First-principles data

| Formula | Space group | Case | Theory | Remark | Result |
|---|---|---|---|---|---|
| InScN<sub>2</sub> | P4/mmm, #123 | - | DFT (LDA) | doubtful | average electron effective mass 0.23 m_e |
| SnAuNi<sub>2</sub> | P4/mmm, #123 | +3.6% biaxial strain parallel to (001) | DFT-PBE | - | density of states within about 0.2 eV of the Fermi energy 0.533 states/eV per atom; ⟨v<sub>F</sub>⟩ 4.024 10⁵ m/s; strain-induced change in total energy 8.184 meV atom⁻¹; average in-plane normal stress (+ tensile, − compressive) 2.425 GPa |
| In2GaAlO6 | R3 | +1.6% biaxial strain in the (0001) plane, other dimensions held | DFT-PBE | - | ⟨d<sub>NN</sub>⟩ 2.019 angstrom; smallest first-neighbour distance of aluminum 1.976 angstrom; maximum first-shell bond length around aluminum 2.001 angstrom |
| PbC | R-3m, #166 | - | SCAN | - | density of states within about 0.2 eV of the Fermi energy 0.334 states/eV per atom; ⟨v<sub>F</sub>⟩ 7.861 10⁵ m/s |
| Ge<sub>3</sub>SiO<sub>8</sub> | P2/m, #10 | +0.8% [001] uniaxial strain | HSE06@PBE | - | calculated lowest direct bandgap 3.657 eV |
| Ga2GeSiO7 | Cm | - | DFT-PBE | - | calculated band-gap energy 2.82 eV |
| Li7NbO6 | R3 | - | DFT (r2SCAN) | - | calculated band-gap energy 4.29 eV |
| Co<sub>2</sub>MnO<sub>4</sub> | I4<sub>1</sub>/amd, #141 | - | PET-OMat-S (machine-learned potential) | - | volume 10.1 Å^3/atom |